According to DD-r2SCAN, a B antisite on the N site in c-boron nitride (net spin 1 μB at charge -1 and 0 μB at charge -2) (remark: such barriers missed their lab check, and real ones can be far lower) has a classical electron trapping barrier from configuration-coordinate potential energy curves, defect charge -1 before capture of 0.76 eV and an electron capture barrier from Marcus theory (initial charge state -1) of 0.76 eV.

According to PBEsol ΔSCF on HSE06 geometries, a Hf atom (bonded to 6 O at 2.08 to 2.19 Å; 2.2 Å from the defect's centre; 3.5 Å into the orthorhombic Hf0.5Zr0.5O2 from the interface) at an O vacancy (charge +1; spin moment 1 μB; 4.5 Å into the orthorhombic Hf0.5Zr0.5O2 from the interface) in a stack of (100)-oriented orthorhombic Hf$_{0.5}$Zr$_{0.5}$O$_{2}$ on amorphous SiO$_{2}$ (remark: atoms' shifts narrowly missed their lab check; one small model of the interface; the alloy is an ordered stand-in; the mean of any spin-split line; includes a move of the unpaired electrons, which photoemission may not show; the frozen core made Hf's shifts 21% too large in test molecules) has a Hf 4f CLS referenced to the mean line inside the orthorhombic Hf$_{0.5}$Zr$_{0.5}$O$_{2}$ without the defect of 0.07 eV.

According to LAK on r2SCAN geometries, a Ga atom (bonded to 4 O; to 5 O without the defect; 2.35 Å from the defect) at an O vacancy (charge 0; the missing O was bonded to 3 Ga; nearest metals Ga at 1.5 Å, Ga at 1.5 Å, Ga at 2.4 Å, Ga at 2.9 Å and Ga at 3.3 Å) in a-Ga-Zn-O (cation ratio Ga:Zn = 5:1) (remark: such values missed their lab check; a learned potential made the glass) has a gallium-71 quadrupolar coupling C_Q of 26.5 MHz.

According to RPBE//rev-vdW-DF2, the reaction NH3* → NH2* + H* on Ru(0001) precovered with 6.9 Cl per nm² (1.02 nm² cell) (remark: not checked against measurements) has a surface reaction energy ΔE, each adsorbate in its own cell of 0.94 eV.

According to harmonic transition-state theory on RPBE//rev-vdW-DF2, the reaction Rh(CH2CHCHCH2)(Cp)* + H* → Rh(CH2CHCHCH2)* + CpH* on Rh(100) (remark: an adsorbate's ring lies on the surface, and has nearly left its metal; the saddle is only one stage's, and another may be higher; DFT didn't follow the whole path) has a log10 of the site-normalized forward rate constant in s⁻¹ at unit coverages, 200 °C of 3.5, a log10 of the site-normalized forward rate constant in s⁻¹ at unit coverages, 300 °C of 5.1 and a log10 of the site-normalized forward rate constant in s⁻¹ at unit coverages, 400 °C of 6.2.

According to PBEsol on r2SCAN geometries, one impact of a neutral 50 eV Ne atom on p(2×2) asymmetric-dimer model of clean Si(100) (incident along the normal, on a line that passes 1.79 Å from Si at the top and 0.84 Å from Si 1.4 Å below the top, slab at 0 K) (remark: not checked against measurements; not converged with the k-mesh; one trajectory, not a mean) has a ΔE$_{lasting}$ = E(relaxed slab with Ne) + E(whatever left it, at rest) − E(untouched slab) − E(free Ne) of 7.77 eV.

At the r2SCAN molecular dynamics level, one impact of a neutral 75 eV Ar atom on clean Mo(110) surface (incident along the normal, aimed at a point 0.1 Å from the middle of the widest gap between the top atoms, on a line that passes 1.56 Å from Mo at the top and 1.72 Å from Mo at the top, slab at 0 K, depths below the host's highest atom, negative above it) (remark: one trajectory, not a mean) shows a projectile depth d(t = 305.7 fs) of -5.28 Å.

At the level of a mean-field microkinetic model on rev-vdW-DF2 (worse than guessing on published processes), Co deposition on an Co(0001) substrate by thermal ALD with sequential exposures to Co(CH$_{2}$CHCH$_{2}$)(CO)$_{3}$ and then N$_{2}$O (doses: 10 Pa for 2 s then 100 Pa for 10 s, with 5 s purges) (remark: this model missed its lab check; may miss an oxide, with no Hubbard U; the model has no sink for the precursor's carbon, so any that stays limits growth; saturation is unsure, as dense layers rebuild the surface; no growth of Co, with solid C favoured; that may be false, as this functional puts deposition too far uphill) shows a net Co growth per cycle at 100 °C of 0.00 atoms/nm².

At the RPBE on r2SCAN+rVV10 geometries level, a shorted capacitor of polar (Pca21) Hf0.5Zr0.5O2 (001) between TaC(001) electrodes (8 cation planes thick, ordered alloy, rock-salt TaC strained to fit the film, abrupt single-domain model, polarization counted from cubic fluorite) (remark: not checked against measurements; the electrode is strained by up to 5.3%) shows an out-of-plane E-field in the film (negative if depolarizing) of -8.0 MV/cm.

At the HISS level, the fluorine-on-oxygen substitutional defect in amorphous indium-gallium-zinc oxide (In:Ga:Zn molar ratio of 1:3:2) (at an O site originally bonded to Ga at 1.85 Å, In at 2.06 Å, In at 2.12 Å, Zn at 2.47 Å) (remark: a learned potential made the glass; not checked against measurements; one site in one model; it settled at another place or with other bonds) shows a Fermi level, counted upwards from the conduction band minimum, at which the ion takes two electrons and parts into a neutral O vacancy and a distant ion (charge +1) of 0.13 eV.

At the DD-RSH-CAM level, a substitutional O impurity at the Se site in Ge$_{4}$Se$_{3}$S (P$\bar{1}$) (an ordered alloy, on the 2i site with 3 Ge neighbours at a mean 2.56 Å) shows a nearest-neighbour O–Ge distance, charge state 0 of 1.97 Å, a distance of the O atom from the lattice site, charge 0 of 0.62 Å, a nearest-neighbour O–Ge distance, charge state -2 of 1.87 Å and a distance of the O atom from the lattice site, charge -2 of 0.85 Å.

At the rev-vdW-DF2 level, Mo(CO)$_{2}$* → Mo(CO)* + CO* on the Mo/Si-terminated tetragonal MoSi$_{2}$(110) surface (remark: this method missed its lab check) shows a transition-state energy relative to the adsorbed reactant of 0.74 eV.

According to DFT-r2SCAN, interstitial B at the Σ5 (310)[001] symmetric tilt grain boundary in θ-CuAl2 (1.1 solute atoms per nm²) (remark: not checked against measurements; may include another fault beside the boundary) has an energy of segregation from the same kind of site in bulk CuAl$_{2}$ to the most stable site (negative if bound) of -0.31 eV.

At the HSE06 on r2SCAN geometries level, an O atom (bonded to 3 In and 1 Ga; 2.67 Å from the defect) at interstitial H (charge -1; as a hydroxyl; nearest metals In at 2.6 Å, In at 2.6 Å, In at 3.0 Å, In at 3.0 Å and Ga at 3.2 Å) in a-In-Ga-O (cation ratio In:Ga = 3:1) (remark: such values missed their lab check; a learned potential made the glass; it may ionize in a larger cell; metals trap two of the electrons, and in HSE06 such forms are almost never as stable as charge +1; includes a lasting rearrangement of the glass) shows a ¹⁷O quadrupolar coupling constant C_Q of 2.95 MHz.

At the harmonic transition-state theory on optB88-vdW//rev-vdW-DF2 level, the reaction Ni(iPr-amd)2* → Ni(iPr-amd)* + iPr-amd* on Ni/Si-terminated NiSi(111) precovered with 1.3 N(CH3)2 per nm² (1.54 nm² cell, iPr-amd: N,N'-diisopropylacetamidinate) (remark: the same calculation in rev-vdW-DF2 missed its lab check on clean surfaces' barriers; the surface itself rearranges; the layer rearranges into a higher form than its reference, and a lower one may exist; DFT didn't follow the whole path; may be too fast, as any rise to the separated fragments isn't counted) shows a log10 of the unblocked reaction probability per gas-surface encounter at 300 °C (no blocking by the layer) of 0.0.

At the TASK on r2SCAN geometries level, InSb (F-43m) with Ge replacing 1.56% of the Sb atoms (2.3×10²⁰ cm⁻³) (periodic array of neutral dopants, at the undoped r2SCAN+rVV10 lattice, no spin-orbit coupling) (remark: not checked against measurements) shows a ratio of free-hole concentration to dopant concentration of 1.

At the PBEsol ΔSCF on r2SCAN+rVV10 geometries level, a Cl atom (in Cl2Si; bonded to Si; one of 2 alike) of reacted Si2Cl6 (split into Cl3Si (on Pt), Cl2Si (on Pt) and Cl (on Pt)) on clean Pt(111) surface (coverage 0.94 per nm²) (remark: not checked against measurements; other products may be lower) shows a Cl 2p3/2 binding energy shift relative to Cl bonded to Si in gas-phase Si$_{2}$Cl$_{6}$ (work function of the adsorbate-free surface added) of -1.88 eV.

According to DFT-r2SCAN, a substitutional Sc impurity at the Hf site paired with a substitutional C impurity at the O site in baddeleyite-type hafnium(IV) oxide (charge +3, on the O site with 3 Hf at 2.04 to 2.14 Å) has a Bader charge of one O atom 3.0 Å from the defect center (higher value of the 2 types at that distance) of -1.27 e, a Bader atomic charge at a single O site (distance to defect centre: 3.2 Å) of -1.30 e, a Bader atomic charge at a single Hf site (distance to defect centre: 3.3 Å) of 2.60 e, a Bader atomic charge at a single O site (distance to defect centre: 3.3 Å) of -1.33 e, a Bader atomic charge at a single O site (distance to defect centre: 3.4 Å) of -1.29 e and a ⟨q$_{Bader}$⟩ over 2 O atoms at 3.5 Å from the defect centre of -1.33 e.

According to r2SCAN+rVV10//rev-vdW-DF2, Ru(CO)5 adsorbed on Al-terminated RuAl(100) precovered with 16.1 H per nm² (1.61 nm² cell) (remark: the same calculation in rev-vdW-DF2 missed its lab check on clean surfaces) has an adsorption energy E$_{ads}$ (negative = bound) of -3.17 eV and a shift in adsorption energy vs. the clean surface (positive if weaker) of -0.86 eV.

According to transition-state theory on r2SCAN+rVV10, the reaction S-S + NH3 → S-NH2 + H-S of one molecule with one S-S bond in a-GeS$_{2}$ (at one 2.05 Å bond picked for a low transition state and for a low product, with the attacked S bonded to 1 S and 1 Ge, and the leaving S to 1 S and 1 Ge at an angle of 104° to the bond) (remark: not checked against measurements; a learned potential made the glass; other bonds change too; includes the molecule's move from another atom, where it may react more easily; no tunnelling or back reaction) has a log10 of the frequency factor in s⁻¹ at 25 °C, zero-point term included of 14.1, a log₁₀ k (k in s⁻¹, from the reactant complex, 400 °C) of -1.9, a log10 of the frequency factor in s⁻¹ at 400 °C, zero-point term included of 13.1, a log₁₀ k (k in s⁻¹, from the reactant complex, 900 °C) of 4.2 and a log10 of the frequency factor in s⁻¹ at 900 °C, zero-point term included of 12.8.

At the harmonic transition-state theory on optB88-vdW//rev-vdW-DF2 level, the dissociation of adsorbed Co(CH$_{2}$CHCH$_{2}$)(CO)$_{3}$ into adsorbed Co(CH$_{2}$CHCH)(CO)$_{3}$ and H on the I-covered, Si-terminated CoSi$_{2}$(111) surface (6.1 I nm⁻²) (1.49 nm² cell) (remark: the same calculation in rev-vdW-DF2 missed its lab check on clean surfaces' barriers; the barrier may be far too high, as the path may not begin at the reactant's lowest pose; the layer rearranges into a higher form than its reference, and a lower one may exist; the search may have missed a lower arrangement of the layer; may be too fast, as any rise to the separated fragments isn't counted) shows a log10 k$_{fwd}$ (s⁻¹) at 200 °C of -5.3, a log10 k$_{fwd}$ (s⁻¹) at 300 °C of -2.2, a log10 k$_{fwd}$ (s⁻¹) at 400 °C of 0.0 and a log10 of the unblocked reaction probability per gas-surface encounter at 300 °C (no blocking by the layer) of -14.6.

According to r2SCAN ΔSCF on HSE06 geometries, an N atom (bonded to 3 Si at 1.73 to 1.74 Å; 2.8 Å from the defect's centre; 3.7 Å into the amorphous Si3N4 from the other interface) at an N vacancy (charge 0; spin moment 1 μB; 4.3 Å into the amorphous Si3N4 from the interface) in a stack of (001)Si/Si$_{3}$N$_{4}$ structure (remark: atoms' shifts narrowly missed their lab check; one small model of the interface; the mean of any spin-split line) has a N 1s core-electron binding energy shift (ΔCEBE), zeroed at the interior average of the amorphous Si$_{3}$N$_{4}$ film without the defect of 0.10 eV.

According to DFT-r2SCAN, a substitutional Re impurity at the In site in zinc blende indium monophosphide (F$\bar{4}$3m) (in its lowest form at each charge) has a relaxation volume ΔV$_{rel}$ of the +2 charge state, Fermi energy at the valence band edge of -6.8 Å3, a relaxation volume of the defect with charge +2, electron chemical potential at the CBM of 20.6 Å3, a ∂E^f/∂ε$_{biax}$, (001) plane, tensile ε > 0, q = +2, E$_{F}$ = VBM of 26 meV/% and a strain sensitivity of the charged-state formation energy at the VBM, q = +2, uniaxial tensile stress along [110], signed per unit tensile strain of 13 meV/%.

At the r2SCAN+rVV10 level, a shorted capacitor of tetragonal (P4mm) KNbO3 (001) between Co-ended CoAl(001) electrodes (16 cation planes thick, ending in NbO2 below and KO above, CsCl-type CoAl strained to fit the film, abrupt single-domain model, polarized toward the top interface, at the interface that the polarization points toward) (remark: not checked against measurements) shows an interlayer spacing between the last cation layer of the film and the first electrode layer of 2.26 Å, a buckling Δz of the first electrode plane of 0.24 Å, a total Bader charge in the interface-side half of the electrode slab of 0.91 e/nm², an avg. Bader charge, outermost film O of -1.16 e and a signed distance from the film's outermost cation plane to its outermost oxygen atom (outward positive) of 0.21 Å.

At the transition-state theory on r2SCAN+rVV10 level, an isolated Ge adatom on the bare GaAs(110) surface (remark: this method missed its lab check on barriers) shows a site-to-site jump frequency per path along the second-easiest direction at 25 °C of 2.8e-05 s⁻¹, a site-to-site jump frequency per path along the second-easiest direction at 100 °C of 0.068 s⁻¹, a site-to-site jump frequency per path along the second-easiest direction at 250 °C of 500 s⁻¹ and a site-to-site jump frequency per path along the second-easiest direction at 400 °C of 69000 s⁻¹.

At the r2SCAN on HSE06 geometries level, a substitutional P impurity at the Si site paired with a substitutional F impurity at the O site in zircon-type ZrSiO$_{4}$ (charge +1, spin 1/2, about Cs symmetry, nucleus: O with 1 P at 1.54 Å and 2 Zr at 2.22 to 2.41 Å, 1.54 Å from the atom with the most spin, mean of 2 alike) (remark: this charge is never the stable one) shows an e²qQ/h for ¹⁷O of -5.12 MHz and a spin density integrated over the atom's Voronoi cell of 0.087 electrons.

At the DD-r2SCAN level, a vacancy on the O sublattice paired with a substitutional Ga impurity at the Al site in alpha-aluminum(III) oxide (net spin 1 μB at charge +1 and 0 μB at charge 0) (remark: one charge is never the lowest (negative U)) shows a (0/+) charge transition level above the VBM of 4.41 eV and a (0/+) charge transition level below the CBM of 5.74 eV.

According to PBE0-D3(BJ)//ωB97X-D3(BJ), the product complex of the gas-phase reaction Hf(CH3O)(MeCp)2(CH3) + HOSiH2OSiH2OH → Hf(OSiH2OSiH2OH)(MeCp)2(CH3) + CH3OH (singlet; path: proton relay through the neighboring OH; second reactant: a molecular model of a pair of neighbouring silanols; surface modeled: silica) (remark: not checked against measurements) has an enthalpy minus the summed enthalpies of the isolated reactants, all at 298 K of -72.2 kJ/mol.

At the DFT-PBEsol level, the band of the Si-O stretch of OH bonded to Si (the higher in wavenumber of 2 such; one mode per cell) at the reacting site after the step Zn-O-H* + Hf(NMe2)4 → Zn-O-Hf(NMe2)3* + HNMe2 (earlier: ZnMe2 binds at O-H and loses Me as CH4, then H2O replaces the grafted group's Me with OH, releasing CH4) on (101)-oriented alpha-cristobalite SiO$_{2}$ with 4.9 Q3 Si-OH surface sites per nm² (1.6 nm² cell) (remark: not checked against measurements; the product may have lower forms) shows an out-of-plane IR intensity per cell of 15 km/mol.

At the RPBE//rev-vdW-DF2 level, the dissociation of adsorbed Ni(CH$_{2}$CHCH$_{2}$)$_{2}$ into adsorbed Ni(CH$_{2}$CHCH$_{2}$)(CH$_{2}$CHCH) and H on the I-covered, Si-terminated NiSi$_{2}$(111) surface (5.2 I nm⁻²) (1.15 nm² cell) (remark: the reactant is unbound in this method, so this means little) shows a transition-state energy relative to the adsorbed reactant of 0.95 eV.

According to optB88-vdW on rev-vdW-DF2 geometries, an ordered monolayer of the carboxylic acid C7H6O2 (R-COOH → RCOO* + ½ H2, R = phenyl) on bare WC(0001), ending in W (3.9 molecules per nm², 2 per cell) (remark: this kind of calculation missed its lab check; such changes were mostly too negative; noisy by about 0.05 eV; a carboxylate has bent over, and binds through its carbon too; a ring has leant over, and binds through its carbons) has a work function change upon coating of -1.40 eV.

According to r2SCAN on HSE06 geometries, a substitutional Ta impurity at the Zr site paired with a substitutional C impurity at the O site in monoclinic zirconium(IV) oxide (charge 0, spin 1/2, on the O site with 4 Zr at a mean 2.21 Å, about C1 symmetry, nucleus: O with 3 Zr at 2.05 to 2.18 Å, 2.95 Å from the atom with the most spin) (remark: this charge is never the stable one) has an e²qQ/h for ¹⁷O of -0.53 MHz and a spin density integrated over the atom's Voronoi cell of 0.025 electrons.